Simulation summary

Formula; Symmetry; System; Method; Remark; Result
Hf₂Mg₂SbAs; Cmcm, no. 63; -; optB88-vdW; -; density of states within about 0.4 eV of the Fermi level 0.427 states/eV per atom
NbMn3Pd12; P4/mmm; -; PBEsol; -; "density of states within about 0.4 eV of the Fermi level 0.771 states/eV per atom; spin polarisation near the Fermi level 16.40 %; largest spin moment on one atom 3.877 μB"
1T-TaS₂; P3̄m1, no. 164; -; optB88-vdW; -; "density of states within about 0.4 eV of the Fermi level 0.482 states/eV per atom; energy relative to the Fmm2 structure 4.53 meV/atom"
Zn₆PdNiRh₄; I4/mmm, no. 139; -; SG4; -; density of states within about 0.4 eV of the Fermi level 0.607 states/eV per atom
Ir2ZnAl; Fm-3m; -; r²SCAN; doubtful; density of states within about 0.4 eV of the Fermi level 0.232 states/eV per atom
PbIn₃Ru₂; Pmna, no. 53; -; HSE03+SOC; -; density of states within about 0.4 eV of the Fermi level 0.474 states/eV per atom
Zn₆Fe; Fm3̄m, no. 225; spins ferromagnetic; MS2; -; "density of states within about 0.4 eV of the Fermi level 0.303 states/eV per atom; largest spin moment on one atom 1.725 μB"
SrMn2N3; Cmcm; on the lattice of BaMn2N3; LDA; -; density of states within about 0.4 eV of the Fermi level 0.578 states/eV per atom
NiCr₅Nb₆; Immm, no. 71; on the lattice of Nb6Mo5Ni; PBEsol; -; "density of states within about 0.4 eV of the Fermi level 1.098 states/eV per atom; shear modulus (Hill average) 41.56 GPa; Young's modulus (Hill average) 113.0 GPa; Poisson's ratio (Hill average) 0.359; longitudinal speed of sound in a polycrystal 4.996 km/s; transverse speed of sound in a polycrystal 2.340 km/s"
Cr4SbP7; P1; at 10 GPa; HSE06; -; density of states within about 0.4 eV of the Fermi level 0.166 states/eV per atom
Y4Ir7Si6; Im-3m; -; r2SCAN+SOC; -; density of states within about 0.4 eV of the Fermi level 0.383 states/eV per atom
Y3Pd2Al7; R-3m; -; rMS-RPBEl; -; density of states within about 0.4 eV of the Fermi level 0.470 states/eV per atom
ZrNb₂Ba₃O₉; P3̄m1, no. 164; -; HSE06; -; density of states within about 0.4 eV of the Fermi level 0.199 states/eV per atom
CrAgTeF₂; P4/mmm, no. 123; spins parallel; r²SCAN; -; "density of states within about 0.4 eV of the Fermi level 0.208 states/eV per atom; spin polarisation near the Fermi level 57.51 %; largest spin moment on one atom 3.352 μB"
In4Ga2N3As3; P3m1; +0.75% biaxial strain in the (0001) plane; HSE06; -; density of states within about 0.4 eV of the Fermi level 0.084 states/eV per atom
Zr₂HfBa₃As₆; C2/m, no. 12; -; HSE06; -; density of states within about 0.4 eV of the Fermi level 0.113 states/eV per atom
HfMoSn2S8; C2/m; -; r²SCAN; -; density of states within about 0.4 eV of the Fermi level 0.434 states/eV per atom
RaRbF₆; P3̄, no. 147; -; r2SCAN+SOC; doubtful: the cells may differ in a second way, such as a distortion that only some of them made, so their differences needn't come from the stated change; density of states within about 0.4 eV of the Fermi level 0.598 states/eV per atom
Pd₂RhFe; P4/mmm, no. 123; spins up-up-down; r²SCAN; -; "density of states within about 0.4 eV of the Fermi level 0.961 states/eV per atom; spin polarisation near the Fermi level -2.48 %; largest spin moment on one atom 3.499 μB"
Co₄SrBaP₈; P4/mmm, no. 123; +2% biaxial strain in the (001) plane; LDA; -; "density of states within about 0.4 eV of the Fermi level 0.545 states/eV per atom; mean in-plane stress, positive in tension 4.523 GPa"
CrLaO₄; C2/c, no. 15; on the lattice of LaMoO4; r²SCAN; -; "density of states within about 0.4 eV of the Fermi level 0.269 states/eV per atom; spin polarisation near the Fermi level 99.97 %; largest spin moment on one atom 0.980 μB"
YZrTiNi9; R3m; -2% biaxial strain in the (0001) plane; HISS; -; density of states within about 0.4 eV of the Fermi level 0.552 states/eV per atom
Mg₂Ge₃ZnS₆; P2/m, no. 10; -; r2SCAN+rVV10; -; density of states within about 0.4 eV of the Fermi level 0.039 states/eV per atom
WRh₂MnO₈; Cmmm, no. 65; -3.6% biaxial strain in the (100) plane; revTPSS; -; "density of states within about 0.4 eV of the Fermi level 0.362 states/eV per atom; spin polarisation near the Fermi level 6.60 %; largest spin moment on one atom 2.603 μB"
Cu₃AsSeS₃; Ama2, no. 40; -; PBEsol; -; "density of states within about 0.4 eV of the Fermi level 0.320 states/eV per atom; energy relative to the Cm order 2.744 meV/atom"
C26H12Br4GaS14; P21/m; -1.6% biaxial strain in the (001) plane; r2SCAN+D3(BJ); -; density of states within about 0.4 eV of the Fermi level 0.050 states/eV per atom
AuZnAg₈La₁₀; I4/mmm, no. 139; -; BEEF-vdW; -; density of states within about 0.4 eV of the Fermi level 1.179 states/eV per atom
GaCu₂AuTe₄; Amm2, no. 38; -; PBEsol; -; density of states within about 0.4 eV of the Fermi level 0.423 states/eV per atom
VK₂Br₆; Fm3̄m, no. 225; spins ferromagnetic; r²SCAN; -; "density of states within about 0.4 eV of the Fermi level 0.451 states/eV per atom; spin polarisation near the Fermi level 95.44 %; largest spin moment on one atom 1.211 μB"
Y5Ge3; P63/mcm; -; LDA; -; density of states within about 0.4 eV of the Fermi level 0.637 states/eV per atom
CrTa₁₁; Cmmm, no. 65; at 16 GPa; mBEEF; -; density of states within about 0.4 eV of the Fermi level 1.173 states/eV per atom
Au₂Pd₉Cr; I4/mmm, no. 139; I4/mmm order with 56% unlike pairs; r²SCAN; -; "density of states within about 0.4 eV of the Fermi level 1.183 states/eV per atom; spin polarisation near the Fermi level 21.95 %"